amorphous Sn70Si30 oxide by r²SCAN+rVV10 (remark: a learned potential made the glass) -> average O Born effective charge Z* -1.92 e, average Si Born effective charge Z* 3.42 e, average Sn Born effective charge Z* 4.02 e